Simulation summary

N on O's site near the interface of amorphous Al2O3 on amorphous InGa3Zn2O8, 0.2 Å into the amorphous InGa3Zn2O8 from interface 1, at a site bonded to 1 Al + 1 Ga + 1 Zn, Fermi level at the VBM of amorphous InGa3Zn2O8, against N2 molecules and O2 molecules by r²SCAN (remark: one site in one model; not checked against measurements) → ΔH_f (q = 0) 4.60 eV, ΔH_f (q = -1) 6.19 eV
CH₃CH₂O on Mo(110) with 8.9 preadsorbed Cl atoms per nm², supercell area of 1.12 nm² by RPBE//rev-vdW-DF2 (remark: the same calculation in rev-vdW-DF2 missed its lab check on clean surfaces; the layer rearranges into a higher form than its reference, and a lower one may exist) → reaction energy to form it from the gases CH₄, H₂O and H₂ 2.76 eV, ΔE_ads relative to the clean surface (positive = weaker adsorption) 1.80 eV
SiH₂CH₃ on C₆H₆-covered C54 TiSi₂(111) (Si-terminated, initially 1.7 C₆H₆/nm²), supercell area of 1.82 nm² by RPBE//rev-vdW-DF2 (remark: the same calculation in rev-vdW-DF2 missed its lab check on clean surfaces) → reaction energy to form it from the gases CH₄, SiH₄ and H₂ 0.38 eV
V_As near the interface of coherently strained Al₀.₂₅Ga₀.₇₅As on GaAs(001), 5.0 Å into the Al0.25Ga0.75As from interface 1, at a site bonded to 1 Al + 3 Ga, Fermi level at the VBM of GaAs, against grey As by HSE (remark: one site in one model; not checked against measurements) → ΔH_f (q = +3) 3.41 eV, ΔH_f (q = +2) 3.45 eV, ΔH_f (q = +1) 3.11 eV
MoBr adsorbed on Si-terminated Mo3Si(110) precovered with 17.7 Si per nm², 1.35 nm² cell by rev-vdW-DF2 (remark: this method missed its lab check on clean surfaces; the surface itself rearranges; an adsorbed state may be short-lived; the search may have missed a lower arrangement of the layer) → formation energy referenced to solid Mo and gas-phase HBr and H₂ -1.31 eV, ΔE_ads relative to the clean surface (positive = weaker adsorption) -0.39 eV
chlorine substituting for oxygen in amorphous indium zinc oxide with In:Zn = 1:5, O site, d(In–O) = 2.04, 2.08, 2.13 Å in the defect-free cell, E_F = E_CBM, chemical potentials from ½Cl₂ and ½O₂ by DD-PBE0 (remark: a learned potential made the glass; not checked against measurements; one site in one model; the ion has left its site, so it's more like an interstitial near a neutral vacancy) → charged-state formation energy (q = -1) 1.61 eV
Cl on O's site in amorphous In-Ga oxide (In:Ga = 1:1), at an O site originally bonded to Ga at 1.83 Å, In at 2.09 Å, In at 2.10 Å, Fermi level at the conduction band minimum, against ½Cl2 and ½O2 by r²SCAN (remark: a learned potential made the glass; not checked against measurements; one site in one model; includes a lasting rearrangement of the glass) → charged-state formation energy (q = +1) 1.17 eV
Al(acac)Cl adsorbed on Al/Cu-terminated θ-CuAl2(101), acac: acetylacetonate by RPBE//rev-vdW-DF2 (remark: the same calculation in rev-vdW-DF2 missed its lab check) → E_form (ref. Al(s), CH₄(g), H₂O(g), HCl(g), H₂(g)) 3.68 eV
H interstitial near the interface between Al₂O₃ and As-terminated GaAs(001), 3.5 Å into the amorphous Al2O3 from interface 2, the lower As-terminated (001) face of GaAs against Al2O3, bonded to 1 O at charge +1, bonded to 1 Al at charge -1, Fermi level at the VBM of GaAs, against H2 molecules by HISS (remark: one site in one model; not checked against measurements) → ΔH_f (q = +1) 0.67 eV
CH2N adsorbed on Sc/Si-terminated ScSi(010) (axes c < a < b) by optB88-vdW//rev-vdW-DF2 (remark: the same calculation in rev-vdW-DF2 missed its lab check) → reaction energy to form it from the gases CH₄, NH₃ and H₂ 0.71 eV
adsorbed SiF on the silicon-terminated (210) surface of HfSi (indexed with b < c < a) by optB88-vdW//rev-vdW-DF2 (remark: the same calculation in rev-vdW-DF2 missed its lab check; some starts fell apart, so it may be short-lived) → reaction energy to form it from the gases HF, SiH₄ and H₂ -1.26 eV
interstitial H in the GeO₂/Ge(001) interface region, in a-GeO₂, 1.9 Å from interface 2, bonded to 1 O when q = +1 and to 1 Ge when q = -1, E_F − E_VBM(Ge) = 0, H₂ molecular reference by HISS (remark: one site in one model; its rebonding leaves an atom further out short of a bond; not checked against measurements) → ΔH_f (q = -1) 1.60 eV